DFT results

crystal; case; method; remark; result
SiGe (space group F-43m) doped with 8.7×10²⁰ cm⁻³ In occupying 3.7% of the Si sublattice; ordered alloy, periodic array of neutral dopants, at the undoped r2SCAN lattice, no spin-orbit coupling; LAK on r2SCAN geometries; not checked against measurements; depth of the Fermi level below the VBM (pristine host, same hole density, compensating jellium) 0.320 eV
GaN:Zn (P6_3mc, N_Zn = 9.2×10²⁰ cm⁻³, substitutional on 2.08% of the Ga sublattice); periodic array of neutral dopants, at the undoped r2SCAN lattice, no spin-orbit coupling; LAK on r2SCAN geometries; not checked against measurements; "valence band maximum relative to the Fermi level 0.103 eV; Fermi level position below the conduction band minimum 2.742 eV"
3C-SiC:Al (F-43m, 1.56% of Si sites, [Al] = 7.6×10²⁰ cm⁻³); periodic array of neutral dopants, at the undoped r2SCAN lattice, no spin-orbit coupling; LAK on r2SCAN geometries; not checked against measurements; "Fermi level position below the VBM in a rigid-band model of the undoped host with the same number of holes 0.099 eV; density of states at EF with the host bands unperturbed and EF shifted to give the same hole concentration 1.1e+22 per eV per cm³"
InAs (space group F-43m) doped with 6.6×10²⁰ cm⁻³ Mg occupying 3.7% of the In sublattice; periodic array of neutral dopants, at the undoped r2SCAN+rVV10 lattice, no spin-orbit coupling; TASK on r2SCAN geometries; not checked against measurements; depth of the Fermi level below the VBM (pristine host, same hole density, compensating jellium) 0.209 eV
crystalline silicon (Fd-3m) with 2.3×10²⁰ cm⁻³ of aluminum impurities occupying 0.463% of the lattice sites; periodic array of neutral dopants, at the undoped r2SCAN lattice, no spin-orbit coupling; LAK on r2SCAN geometries; not checked against measurements; "Fermi level position below the VBM in a rigid-band model of the undoped host with the same number of holes 0.117 eV; density of states at EF with the host bands unperturbed and EF shifted to give the same hole concentration 3e+21 per eV per cm³"
GaAs (space group F-43m) doped with 8.1×10²⁰ cm⁻³ Mg occupying 3.7% of the Ga sublattice; periodic array of neutral dopants, at the undoped r2SCAN lattice, no spin-orbit coupling; TASK on r2SCAN geometries; not checked against measurements; "valence band maximum relative to the Fermi level 0.243 eV; Fermi level position below the conduction band minimum 1.783 eV"
Fd-3m Ge with [Tl_Ge] = 1.4×10²¹ cm⁻³ (3.12% of lattice sites); periodic array of neutral dopants, at the undoped r2SCAN lattice, no spin-orbit coupling, conduction band edge taken at L; r²SCAN; not checked against measurements; "Fermi level position below the VBM in a rigid-band model of the undoped host with the same number of holes 0.495 eV; density of states at EF with the host bands unperturbed and EF shifted to give the same hole concentration 4.8e+21 per eV per cm³"
Al-doped 3C-SiC (F-43m) with 3.12% of the Si sites substituted (1.5×10²¹ cm⁻³); periodic array of neutral dopants, at the undoped r2SCAN lattice, no spin-orbit coupling; HSE06 on r2SCAN geometries; not checked against measurements; depth of the Fermi level below the VBM (pristine host, same hole density, compensating jellium) 0.173 eV
GaN (P63mc) with Zn on 1.39% of the Ga sites (6.1×10²⁰ cm⁻³); periodic array of neutral dopants, at the undoped r2SCAN lattice, no spin-orbit coupling; LAK on r2SCAN geometries; not checked against measurements; "valence band maximum relative to the Fermi level 0.072 eV; Fermi level position below the conduction band minimum 2.705 eV"
SiGe (space group F-43m) doped with 2.2×10²⁰ cm⁻³ Ga occupying 0.926% of the Ge sublattice; ordered alloy, periodic array of neutral dopants, at the undoped r2SCAN lattice, no spin-orbit coupling; TASK on r2SCAN geometries; not checked against measurements; depth of the Fermi level below the VBM (pristine host, same hole density, compensating jellium) 0.153 eV
InAs (F-43m) with Be on 3.7% of the In sites (6.6×10²⁰ cm⁻³); periodic array of neutral dopants, at the undoped r2SCAN+rVV10 lattice, no spin-orbit coupling; TASK on r2SCAN geometries; not checked against measurements; depth of the Fermi level below the VBM (pristine host, same hole density, compensating jellium) 0.209 eV
SiGe (space group F-43m) doped with 7.3×10²⁰ cm⁻³ In occupying 3.12% of the Ge sublattice; ordered alloy, periodic array of neutral dopants, at the undoped r2SCAN lattice, no spin-orbit coupling; TASK on r2SCAN geometries; not checked against measurements; "Fermi level position below the VBM in a rigid-band model of the undoped host with the same number of holes 0.329 eV; density of states at EF with the host bands unperturbed and EF shifted to give the same hole concentration 3.6e+21 per eV per cm³"